Computed values

[PBE+D3(BJ)] GeSiCSn (space group P3m1), (11-20) facet, 7.4 Å thick layer: VBM depth below vacuum = 4.50 eV